First-principles data

compound & space group & functional & result \\
\hline
hexagonal Ca3FeN3 & P6_3/m & r2SCAN meta-GGA & electric field gradient (EFG) V_zz at calcium nuclei 4.34 ×10²¹ V/m²; EFG asymmetry parameter η at the Ca site 0.14; Ca quadrupolar coupling constant C_Q (absolute value) 4.28 MHz; highest NQR transition frequency for Ca 0.915 MHz; electric field gradient (EFG) V_zz at iron nuclei 1.69 ×10²¹ V/m²; EFG asymmetry parameter η at the Fe site 0.00 \\
V3PdPt4 & Pmmm & r2SCAN meta-GGA & electric field gradient (EFG) V_zz at palladium nuclei -4.81 ×10²¹ V/m²; EFG asymmetry parameter η at the Pd site 0.25; Pd quadrupolar coupling constant C_Q (absolute value) 76.8 MHz; highest NQR transition frequency for Pd 22.8 MHz \\
Sr2PtSn6 & P-3m1 & r2SCAN meta-GGA & electric field gradient (EFG) V_zz at strontium nuclei 0.54 ×10²¹ V/m²; EFG asymmetry parameter η at the Sr site 0.00; Sr quadrupolar coupling constant C_Q (absolute value) 3.98 MHz; highest NQR transition frequency for Sr 0.663 MHz; electric field gradient (EFG) V_zz at tin nuclei -9.85 ×10²¹ V/m²; EFG asymmetry parameter η at the Sn site 0.62 \\
trigonal BiMgAtO6 & P312 & r2SCAN meta-GGA & electric field gradient (EFG) V_zz at bismuth nuclei -7.00 ×10²¹ V/m²; EFG asymmetry parameter η at the Bi site 0.00; Bi quadrupolar coupling constant C_Q (absolute value) 71.4 MHz; highest NQR transition frequency for Bi 11.9 MHz; electric field gradient (EFG) V_zz at magnesium nuclei 0.62 ×10²¹ V/m²; EFG asymmetry parameter η at the Mg site 0.00 \\
orthorhombic Ta2Co3Ni3 & Pmmm & r2SCAN meta-GGA & electric field gradient (EFG) V_zz at tantalum nuclei 0.52 ×10²¹ V/m²; EFG asymmetry parameter η at the Ta site 0.93; Ta quadrupolar coupling constant C_Q (absolute value) 39.9 MHz; highest NQR transition frequency for Ta 7.75 MHz \\
fayalite (iron(II) orthosilicate) & - & r2SCAN+U & electric field gradient (EFG) V_zz at silicon nuclei 1.21 ×10²¹ V/m²; EFG asymmetry parameter η at the Si site 0.79 \\
monoclinic TiTaC & C2/m & r2SCAN meta-GGA & electric field gradient (EFG) V_zz at titanium nuclei 1.52 ×10²¹ V/m²; EFG asymmetry parameter η at the Ti site 0.06; Ti quadrupolar coupling constant C_Q (absolute value) 9.09 MHz; highest NQR transition frequency for Ti 1.95 MHz; electric field gradient (EFG) V_zz at tantalum nuclei 10.3 ×10²¹ V/m²; EFG asymmetry parameter η at the Ta site 0.36 \\
orthorhombic RbAg2NbSe4 & Ama2 & r2SCAN+rVV10 & electric field gradient (EFG) V_zz at rubidium nuclei -2.05 ×10²¹ V/m²; EFG asymmetry parameter η at the Rb site 0.44; Rb quadrupolar coupling constant C_Q (absolute value) 6.62 MHz; highest NQR transition frequency for Rb 3.42 MHz; electric field gradient (EFG) V_zz at niobium nuclei -1.57 ×10²¹ V/m²; EFG asymmetry parameter η at the Nb site 0.06 \\